Simulation summary

alpha-Al2O3 (R-3c), Mg on Al's site next to Y on Al's site, charge 0, spin 1/2, about C1 symmetry, nucleus: O with 3 Al at 1.87 to 1.97 Å and 1 Mg at 2.30 Å, with the most spin
functional: HSE
isotropic hyperfine interaction with the oxygen-17 nucleus: -51.6 MHz
¹⁷O dipolar hyperfine coupling T (A∥ = a<sub>iso</sub> + 2T): -98.0 MHz
C<sub>Q</sub>(¹⁷O): -9.96 MHz
asymmetry parameter of the electric-field-gradient (EFG) tensor: 0.26
site spin magnetisation (Voronoi-cell integration): 0.605 electrons
integrated s spin density inside the atomic PAW sphere: 0.011 electrons

monoclinic HfO<sub>2</sub> (P2<sub>1</sub>/c), Al–Nb defect pair (Al<sub>Hf</sub>–Nb<sub>Hf</sub>), charge -1, spin 1/2, about C1 symmetry, nucleus: O with 1 Al at 2.10 Å, 2 Hf at 2.15 to 2.35 Å and 1 Nb at 2.24 Å, 2.24 Å from the atom with the most spin
functional: HSE
isotropic hyperfine interaction with the oxygen-17 nucleus: 0.20 MHz
¹⁷O dipolar hyperfine coupling T (A∥ = a<sub>iso</sub> + 2T): -3.09 MHz
site spin magnetisation (Voronoi-cell integration): 0.022 electrons
atomic p spin population ρ<sub>p</sub> (PAW sphere): 0.003 electrons

monoclinic ZrO<sub>2</sub>, Mn substituting for Zr, charge +2, spin 1/2, about C1 symmetry, nucleus: O with 1 Mn at 2.00 Å and 3 Zr at 2.21 to 2.64 Å, 2.0 Å from the atom with the most spin
functional: DD-PBE0 on HSE06 geometries
remark: the ground state is unsure; may be spin-contaminated
isotropic hyperfine interaction with the oxygen-17 nucleus: 14.1 MHz
¹⁷O dipolar hyperfine coupling T (A∥ = a<sub>iso</sub> + 2T): -11.3 MHz
C<sub>Q</sub>(¹⁷O): -3.13 MHz
site spin magnetisation (Voronoi-cell integration): -0.076 electrons

HfZrO4 (Pc), Sr on Hf's site next to Ta on Hf's site, polar orthorhombic phase, Hf and Zr in alternate (001) planes, charge -2, spin 1/2, about C1 symmetry, nucleus: O with 1 Ta at 2.13 Å, 2 Zr at 2.17 to 2.20 Å and 1 Hf at 2.24 Å, 2.13 Å from the atom with the most spin
functional: PBEsol on HSE06 geometries
isotropic hyperfine interaction with the oxygen-17 nucleus: 1.23 MHz
¹⁷O dipolar hyperfine coupling T (A∥ = a<sub>iso</sub> + 2T): -3.55 MHz
C<sub>Q</sub>(¹⁷O): 0.93 MHz
site spin magnetisation (Voronoi-cell integration): 0.041 electrons